First-principles data

With r2SCAN+rVV10, we obtain for a freestanding anatase (I41/amd) TiO2 (112) slab with 6 cation layers (with 3 HF taken up on each face per 29 Å² cell) (remark: not checked against measurements) a mean bond distance for surface fluorine with 1 nearest-neighbour cation of 1.80 Å, a Bader charge averaged over surface F atoms with 1 cation–F bond of -0.65 e, a ⟨dM–F⟩ for surface μ_2-F of 2.00 Å, an average Bader charge on surface F atoms bonded to 2 cations of -0.71 e, a ⟨dM–O⟩ for surface μ_3-O of 1.96 Å and an average Bader charge on surface O atoms bonded to 3 cations of -1.17 e.
Calculations on a free-standing (111) slab of polar orthorhombic (Pca21) ZrO2 with 5 cation layers (polar axis c, with 1 × (O replaced by 2 F) on each face per 46 Å² cell) with r2SCAN+rVV10 (remark: not checked against measurements; it may have no barrier to the lower form; only metastable) yield a mean bond length of F bound to 1 cation (at the polarization's positive face) of 1.92 Å, a mean Bader charge of F bound to 1 cation (at the polarization's positive face) of -0.70 e, an avg. F bond length (F CN = 2, positive polar face) of 2.18 Å, a mean QTAIM charge of F with 2 nearest-neighbour cations at the polarisation's positive face of -0.78 e, an avg. O bond length (O CN = 3, positive polar face) of 2.15 Å and a mean QTAIM charge of O with 3 nearest-neighbour cations at the polarisation's positive face of -1.32 e.
With r2SCAN+rVV10, we obtain for a slab model of the tetragonal Hf0.5Zr0.5O2 (101) surface (P42/nmc, free-standing, 5 cation layers) (indexed on a 3.6 × 3.6 × 5.2 Å cell, Hf and Zr in alternate planes, with 1 × (O replaced by 2 F) on each face per 45 Å² cell) (remark: not checked against measurements) a mean bond length of F bound to 1 cation (at the face with the lower vacuum level) of 1.90 Å, a mean Bader charge of F bound to 1 cation (at the face with the lower vacuum level) of -0.69 e, a mean bond length of fluorine with 2 cation neighbours on the face of lower vacuum level E_vac of 2.22 Å, an average Bader charge of F bonded to 2 cations at the surface with the lower vacuum level of -0.78 e, a mean bond length of oxygen with 3 cation neighbours on the face of lower vacuum level E_vac of 2.16 Å and an average Bader charge of O bonded to 3 cations at the surface with the lower vacuum level of -1.32 e.
Calculations on a free-standing (111) film of 4 cation layers cut from polar orthorhombic (Pca21) HfO2 (polar axis c, with 1 × (F⁻ added on the positive face and O replaced by F on the negative face) per 45 Å² cell) with r2SCAN+rVV10 (remark: not checked against measurements) yield a mean bond length of F bound to 1 cation (at the polarization's positive face) of 1.94 Å, a mean Bader charge of F bound to 1 cation (at the polarization's positive face) of -0.72 e, an avg. O bond length (O CN = 2, positive polar face) of 1.98 Å, a mean QTAIM charge of O with 2 nearest-neighbour cations at the polarisation's positive face of -1.24 e, an avg. O bond length (O CN = 3, positive polar face) of 2.15 Å and a mean QTAIM charge of O with 3 nearest-neighbour cations at the polarisation's positive face of -1.33 e.
Calculations on a free-standing (01-12)-cut membrane of corundum-structured Al2O3 (R-3c) comprising 8 cationic layers (indexed on a 4.8 × 4.8 × 13.0 Å cell, with 2 HF taken up on each face per 24 Å² cell) with r2SCAN+rVV10 (remark: not checked against measurements) yield a mean bond distance for surface fluorine with 1 nearest-neighbour cation of 1.68 Å, a Bader charge averaged over surface F atoms with 1 cation–F bond of -0.85 e, a ⟨dM–O⟩ for surface μ_4-O of 1.91 Å, an average Bader charge on surface O atoms bonded to 4 cations of -1.68 e, a mean surface M–(μ_3-OH) distance of 1.95 Å and a mean Bader charge of surface μ_3-OH of -0.85 e.
Calculations on a free-standing (100) nanosheet of β-Ga2O3 (C2/m) containing 6 layers of cations (indexed on a 12.2 × 3.0 × 5.8 Å cell, 2×1 cell, with 1 × (O replaced by 2 F) on each face per 35 Å² cell) with r2SCAN+rVV10 (remark: not checked against measurements) yield a mean bond distance for surface fluorine with 1 nearest-neighbour cation of 1.76 Å, a Bader charge averaged over surface F atoms with 1 cation–F bond of -0.72 e, a ⟨dM–F⟩ for surface μ_2-F of 2.02 Å, an average Bader charge on surface F atoms bonded to 2 cations of -0.77 e, a ⟨dM–O⟩ for surface μ_3-O of 1.90 Å and an average Bader charge on surface O atoms bonded to 3 cations of -1.26 e.
With r2SCAN+rVV10, we obtain for a free-standing wurtzite (P6_3mc) GaN(11-20) slab with 10 cation layers (with 3 HF taken up on each face per 29 Å² cell) (remark: not checked against measurements; some molecules are loosely bound and turn easily; sensitive to the arrangement of H) a mean bond length of F bound to 1 cation (at the face with the higher vacuum level) of 1.81 Å, a mean Bader charge of F bound to 1 cation (at the face with the higher vacuum level) of -0.75 e, a mean Bader charge of FH bound to no cations (at the face with the higher vacuum level) of -0.02 e, an avg. bond length of NH bound to 3 cations (higher-E_vac face) of 1.94 Å and an atoms-in-molecules (AIM) charge averaged over NH species bonded to 3 cations on the face with the higher-lying vacuum level of -1.03 e.
Calculations on a freestanding (110) film of cubic-phase CeO2 (fluorite, space group Fm-3m) with a thickness of 8 cation layers (with 2 HF taken up on each face per 42 Å² cell) with r2SCAN+rVV10 (remark: not checked against measurements; sensitive to the arrangement of H) yield a mean bond length of F bound to 1 cation (at the face with the higher vacuum level) of 2.05 Å, a mean Bader charge of F bound to 1 cation (at the face with the higher vacuum level) of -0.65 e, a mean M–(μ_3-O) bond distance on the face with the higher vacuum energy level of 2.26 Å, a mean atoms-in-molecules (AIM) charge per O atom bonded to 3 cations at the face whose vacuum level lies higher of -1.15 e, an avg. bond length of OH bound to 3 cations (higher-E_vac face) of 2.47 Å and an atoms-in-molecules (AIM) charge averaged over OH species bonded to 3 cations on the face with the higher-lying vacuum level of -0.64 e.
With r2SCAN+rVV10, we obtain for a free-standing (10-10) film of 6 cation layers cut from wurtzite (P63mc) ZnO (2×1 cell, with 2 HF taken up on each face per 34 Å² cell) (remark: not checked against measurements) a mean bond distance for surface fluorine with 1 nearest-neighbour cation of 1.87 Å, a Bader charge averaged over surface F atoms with 1 cation–F bond of -0.74 e, a ⟨dM–O⟩ for surface μ_4-O of 1.98 Å, an average Bader charge on surface O atoms bonded to 4 cations of -1.27 e, a mean surface M–(μ_3-OH) distance of 2.00 Å and a mean Bader charge of surface μ_3-OH of -0.61 e.